First-principles data

At the DFT-HSE06 level, a B–F defect pair (B_{C}–F_{C}) in 4H-SiC (lowest-energy configuration for each charge state) (remark: not checked against measurements) shows a formation energy change ΔE_form of the defect in charge state 0 for a -1.5% hydrostatic change in cell volume of 190 meV, a formation energy change ΔE_form of the defect in charge state 0 for a +1.5% hydrostatic change in cell volume of -192 meV, a strain-induced shift in formation energy under -2% in-plane biaxial strain on (001), charge state q = 0 of 251 meV, a strain-induced shift in formation energy under +2% in-plane biaxial strain on (001), charge state q = 0 of -394 meV, a ΔE_form (-1% strain, uniaxial stress ∥ [100], q = 0, most stable orientation) of -96 meV and a ΔE_form (+1% strain, uniaxial stress ∥ [100], q = 0, most stable orientation) of -155 meV.

At the DFT-HSE06 level, a C–vacancy defect pair (C_{As}–V_{As}) in B3 AlAs (lowest-energy configuration for each charge state) (remark: not checked against measurements) shows a formation energy change ΔE_form of the defect in charge state 0 for a -1.5% hydrostatic change in cell volume of -303 meV, a formation energy change ΔE_form of the defect in charge state 0 for a +1.5% hydrostatic change in cell volume of 278 meV, a formation energy relative to the unstrained crystal at +2% biaxial strain in the (001) plane, most stable orientation, defect charge 0 of 282 meV and a ΔE_form (+1% strain, uniaxial stress ∥ [110], q = 0, most stable orientation) of 34 meV.

According to DFT-HSE06, a B–H defect pair (B_{C}–H_{i}) in diamond (C) (lowest-energy configuration for each charge state) has a formation energy change ΔE_form of the defect in charge state 0 for a -1.5% hydrostatic change in cell volume of 185 meV, a formation energy change ΔE_form of the defect in charge state 0 for a +1.5% hydrostatic change in cell volume of -186 meV, a formation energy relative to the unstrained crystal at -2% biaxial strain in the (001) plane, most stable orientation, defect charge 0 of 389 meV, a formation energy relative to the unstrained crystal at +2% biaxial strain in the (001) plane, most stable orientation, defect charge 0 of -465 meV, a ΔE_form (-1% strain, uniaxial stress ∥ [110], q = 0, most stable orientation) of 88 meV and a ΔE_form (+1% strain, uniaxial stress ∥ [110], q = 0, most stable orientation) of -142 meV.

At the DFT-HSE06 level, an In–vacancy defect pair (In_{Ga}–V_{Ga}) in monoclinic Ga2O3 (lowest-energy configuration for each charge state) (remark: the supercell may bias an open shell's anisotropy; not checked against measurements) shows a hydrostatic strain-induced shift in formation energy for charge state q = -1 at ΔV/V = -1.5%, with EF at the valence band maximum of 98 meV, a hydrostatic strain-induced shift in formation energy for charge state q = -1 at ΔV/V = +1.5%, with EF at the valence band maximum of -111 meV, a change in defect formation energy at -2% biaxial strain in the (001) plane for charge state -1, with the Fermi level at the VBM of 4 meV, a change in defect formation energy at +2% biaxial strain in the (001) plane for charge state -1, with the Fermi level at the VBM of -116 meV, a strain-induced shift in formation energy for charge state q = -1 with EF at the valence band maximum, uniaxial stress along [100], ε = -1% of 33 meV and a strain-induced shift in formation energy for charge state q = -1 with EF at the valence band maximum, uniaxial stress along [100], ε = +1% of -32 meV.

At the DFT-HSE06 level, a substitutional Ga dopant in diamond cubic Si (lowest-energy configuration for each charge state) shows a hydrostatic strain-induced shift in formation energy for charge state q = -1 at ΔV/V = -1.5%, with EF at the valence band maximum of 30 meV, a hydrostatic strain-induced shift in formation energy for charge state q = -1 at ΔV/V = +1.5%, with EF at the valence band maximum of -31 meV, a change in defect formation energy at -2% biaxial strain in the (001) plane for charge state -1, with the Fermi level at the VBM of -49 meV, a change in defect formation energy at +2% biaxial strain in the (001) plane for charge state -1, with the Fermi level at the VBM of -222 meV, a strain-induced shift in formation energy for charge state q = -1 with EF at the valence band maximum, uniaxial stress along [110], ε = -1% of -62 meV and a strain-induced shift in formation energy for charge state q = -1 with EF at the valence band maximum, uniaxial stress along [110], ε = +1% of -52 meV.

According to DFT-HSE06, vanadium substituting for Hf in baddeleyite-type HfO2 (lowest-energy configuration for each charge state) (remark: not checked against measurements) has a hydrostatic strain-induced shift in formation energy for charge state q = +1 at ΔV/V = -1.5%, with EF at the valence band maximum of -91 meV, a hydrostatic strain-induced shift in formation energy for charge state q = +1 at ΔV/V = +1.5%, with EF at the valence band maximum of 53 meV, a change in defect formation energy at -2% biaxial strain in the (001) plane for charge state +1, with the Fermi level at the VBM of -522 meV, a change in defect formation energy at +2% biaxial strain in the (001) plane for charge state +1, with the Fermi level at the VBM of 288 meV, a strain-induced shift in formation energy for charge state q = +1 with EF at the valence band maximum, uniaxial stress along [100], ε = -1% of -75 meV and a strain-induced shift in formation energy for charge state q = +1 with EF at the valence band maximum, uniaxial stress along [100], ε = +1% of 70 meV.

According to DFT-HSE06, Ag substituting for Ge in argutite (GeO2) (lowest-energy configuration for each charge state) (remark: the supercell may bias an open shell's anisotropy; not checked against measurements) has a hydrostatic strain-induced shift in formation energy for charge state q = -1 at ΔV/V = -1.5%, with EF at the valence band maximum of 229 meV, a hydrostatic strain-induced shift in formation energy for charge state q = -1 at ΔV/V = +1.5%, with EF at the valence band maximum of -220 meV, a change in defect formation energy at -2% biaxial strain in the (001) plane for charge state -1, with the Fermi level at the VBM of 352 meV, a change in defect formation energy at +2% biaxial strain in the (001) plane for charge state -1, with the Fermi level at the VBM of -251 meV, a strain-induced shift in formation energy for charge state q = -1 with EF at the valence band maximum, uniaxial stress along [100], ε = -1% of 45 meV and a strain-induced shift in formation energy for charge state q = -1 with EF at the valence band maximum, uniaxial stress along [100], ε = +1% of -38 meV.

At the DFT-PBEsol level, Ru substituting for Co in ε-CoSi (remark: not checked against measurements) shows a formation energy relative to the unstrained crystal at -1.5% hydrostatic volume strain of 130 meV, a formation energy relative to the unstrained crystal at +1.5% hydrostatic volume strain of -123 meV, a strain-induced change in formation energy, (001) biaxial strain of -2% of 224 meV, a strain-induced change in formation energy, (001) biaxial strain of +2% of -188 meV, a change in defect formation energy at -1% strain under uniaxial stress along [100] of 38 meV and a change in defect formation energy at +1% strain under uniaxial stress along [100] of -35 meV.

At the DFT-HSE06 level, a Li–Sn defect pair (Li_{Zn}–Sn_{Ga}) in monoclinic InGaZnO4 (space group P2/m) (ordered-cation model, ground-state structure for each q) (remark: the pair may not be bound; the supercell may bias an open shell's anisotropy; not checked against measurements) shows a hydrostatic strain-induced shift in formation energy for charge state q = +2 at ΔV/V = -1.5%, with EF at the valence band maximum of 207 meV, a hydrostatic strain-induced shift in formation energy for charge state q = +2 at ΔV/V = +1.5%, with EF at the valence band maximum of -210 meV, a change in defect formation energy at -2% biaxial strain in the (001) plane for charge state +2, with the Fermi level at the VBM of -105 meV, a strain-induced shift in formation energy for charge state q = +2 with EF at the valence band maximum, uniaxial stress along [100], ε = -1% of -1 meV and a strain-induced shift in formation energy for charge state q = +2 with EF at the valence band maximum, uniaxial stress along [100], ε = +1% of -2 meV.

According to DFT-HSE06, an O–O defect pair (O_{P}–O_{P}) in ZB InP (lowest-energy configuration for each charge state) has a hydrostatic strain-induced shift in formation energy for charge state q = +2 at ΔV/V = -1.5%, with EF at the valence band maximum of -134 meV, a hydrostatic strain-induced shift in formation energy for charge state q = +2 at ΔV/V = +1.5%, with EF at the valence band maximum of 118 meV, an E_f(ε) − E_f(0) for charge state q = +2 with EF at the VBM, biaxial strain ε = -2% in the (001) plane, most favorable orientation of -62 meV, an E_f(ε) − E_f(0) for charge state q = +2 with EF at the VBM, biaxial strain ε = +2% in the (001) plane, most favorable orientation of 351 meV, a strain-induced shift in formation energy for the lowest-energy defect orientation, uniaxial stress along [110], -1% strain, q = +2, EF = E_VBM of 11 meV and a strain-induced shift in formation energy for the lowest-energy defect orientation, uniaxial stress along [110], +1% strain, q = +2, EF = E_VBM of 32 meV.

At the DFT-HSE06 level, a vacancy of O in rutile SnO2 (space group P42/mnm) (in its lowest form at each charge) (remark: the supercell may bias an open shell's anisotropy; not checked against measurements) shows a hydrostatic strain-induced shift in formation energy for charge state q = +1 at ΔV/V = -1.5%, with EF at the valence band maximum of 25 meV, a hydrostatic strain-induced shift in formation energy for charge state q = +1 at ΔV/V = +1.5%, with EF at the valence band maximum of -42 meV, a change in defect formation energy at +2% biaxial strain in the (001) plane for charge state +1, with the Fermi level at the VBM of -87 meV, a strain-induced shift in formation energy for charge state q = +1 with EF at the valence band maximum, uniaxial stress along [100], ε = -1% of -1 meV and a strain-induced shift in formation energy for charge state q = +1 with EF at the valence band maximum, uniaxial stress along [100], ε = +1% of -8 meV.

According to DFT-HSE06, Sb substituting for Ga in hexagonal GaN (lowest-energy configuration for each charge state) (remark: not checked against measurements) has a hydrostatic strain-induced shift in formation energy for charge state q = +1 at ΔV/V = -1.5%, with EF at the valence band maximum of 188 meV, a hydrostatic strain-induced shift in formation energy for charge state q = +1 at ΔV/V = +1.5%, with EF at the valence band maximum of -183 meV, a change in defect formation energy at -2% biaxial strain in the (001) plane for charge state +1, with the Fermi level at the VBM of 367 meV, a change in defect formation energy at +2% biaxial strain in the (001) plane for charge state +1, with the Fermi level at the VBM of -306 meV, a strain-induced shift in formation energy for charge state q = +1 with EF at the valence band maximum, uniaxial stress along [100], ε = -1% of 100 meV and a strain-induced shift in formation energy for charge state q = +1 with EF at the valence band maximum, uniaxial stress along [100], ε = +1% of -44 meV.